α-cristobalite SiO2(101) slab with single (Q3) silanols at a coverage of 4.9 nm⁻², O atom (in C4H11O2Si; bonded to H and Si; accepting an H bond from O, donating an H bond to O) of the adsorbed product of the step O-Si(nPr)(OMe)2* + H2O → O-Si(nPr)(OH)(OMe)* + MeOH (earlier: Si(nPr)(OMe)3 binds at O-H and loses OMe as MeOH), adsorption density 0.61 nm⁻² by r²SCAN ΔSCF on r²SCAN+rVV10 geometries (remark: not checked against measurements; the product may have lower forms) -> ΔBE(O 1s) vs. gas-phase H2O (reference O bonded to 2 H) -1.57 eV, initial-state O 1s chemical shift referenced to O bonded to 2 H atoms in the free H2O molecule 0.57 eV, final-state relaxation contribution to the O 1s chemical shift from oxygen bonded to 2 hydrogen atoms in the free H2O molecule -2.14 eV
a-InGaZnO (In:Ga:Zn = 4:1:1), O atom (neighbours Ga at 1.81 Å (which has 4 O), In at 2.18 Å (6 O), In at 2.20 Å (5 O); 2.52 Å from the defect) at an O vacancy (charge +2; the missing O was bonded to 3 In and 1 Ga; nearest metals In at 2.2 Å, Ga at 2.2 Å, In at 2.4 Å, In at 2.7 Å and Zn at 3.0 Å) by LAK ΔSCF on r²SCAN geometries (remark: not checked against measurements; a learned potential made the glass; includes a lasting rearrangement of the glass; without the cell's charged background, about 0.2 eV higher per unit of positive charge) -> O 1s BE shift vs. mean O BE of the defect-free film 0.32 eV
a-InGaZnO4 (cooling rate 3 K/ps), O atom (neighbours Zn at 1.92 Å (which has 4 O), Zn at 1.94 Å (4 O), Zn at 2.12 Å (4 O), In at 2.12 Å (5 O)), defect-free quenched configuration #4 by HSE06 ΔSCF on r²SCAN geometries (remark: not checked against measurements; a learned potential made the glass) -> O 1s BE shift vs. mean O BE of the defect-free film 0.19 eV
amorphous HfO2 film on amorphous InGaZn4O7, O atom (bonded to 2 Zn at 1.99 to 2.04 Å and 2 In at 2.22 to 2.29 Å; 6.0 Å into the amorphous InGaZn4O7 from the interface) in a stack by HSE06 ΔSCF (remark: atoms' shifts narrowly missed their lab check; one small model of the interface) -> ΔBE(O 1s) vs. the amorphous InGaZn4O7 interior mean -0.47 eV
Al2O3-covered, cation-terminated In0.5Ga0.5As(001), O atom (bonded to 4 Al at 1.80 to 2.08 Å; 4.2 Å from the defect's centre; 4.2 Å into the amorphous Al2O3 from the interface) at an O vacancy (charge +2; 3.3 Å into the amorphous Al2O3 from the interface) in a stack by r²SCAN ΔSCF on HSE06 geometries (remark: atoms' shifts narrowly missed their lab check; one small model of the interface; the alloy is an ordered stand-in) -> O 1s XPS peak shift toward higher binding energy from the average position inside the amorphous Al2O3 before the defect is introduced 1.51 eV
a-InGaZnO (In:Ga:Zn = 3:1:2), O atom (neighbours Ga at 1.84 Å (which has 5 O), In at 2.07 Å (4 O), In at 2.15 Å (6 O); 3.86 Å from the defect) at interstitial H (charge -1; as H on metal; nearest metals Zn at 1.7 Å, In at 1.9 Å, In at 2.8 Å, Zn at 3.0 Å and Zn at 3.2 Å) by LAK ΔSCF on r²SCAN geometries (remark: not checked against measurements; a learned potential made the glass; usually not the lowest form at this charge; includes a lasting rearrangement of the glass; without the cell's charged background, about 0.2 eV higher per unit of positive charge) -> O 1s BE shift vs. mean O BE of the defect-free film -0.04 eV
bare Ru(0001) surface, O atom (in CH2O; bonded to C, and to 2 Ru of the surface) of the adsorbed product of the step OMe* → H2C=O* + H* (earlier: OMe is adsorbed alone), adsorption density 0.99 nm⁻² by r²SCAN ΔSCF on r²SCAN+rVV10 geometries (remark: not checked against measurements; the product may have lower forms) -> core-level O 1s binding-energy shift (relative to O bonded to H and C in gaseous MeOH, after adding the adsorbate-free surface's work function) -3.46 eV, initial-state part of the O 1s shift (relative to O bonded to H and C in gaseous MeOH, after adding the adsorbate-free surface's work function) 1.71 eV, final-state (screening) part of the O 1s shift (relative to O bonded to H and C in gaseous MeOH, after adding the adsorbate-free surface's work function) -5.17 eV
Mo(110) with half a monolayer of O adsorbed at three-fold hollows in a (2×1) pattern, O atom (bonded to H and S; donating an H bond to O) of intact adsorbed MeSO3H, adsorption density 0.89 nm⁻² by r²SCAN ΔSCF on r²SCAN+rVV10 geometries (remark: not checked against measurements; at best metastable, as a reacted form is lower) -> core-level O 1s binding-energy shift (relative to O bonded to H and S in gaseous MeSO3H, after adding the adsorbate-free surface's work function) -1.96 eV, initial-state part of the O 1s shift (relative to O bonded to H and S in gaseous MeSO3H, after adding the adsorbate-free surface's work function) 0.21 eV, final-state (screening) part of the O 1s shift (relative to O bonded to H and S in gaseous MeSO3H, after adding the adsorbate-free surface's work function) -2.17 eV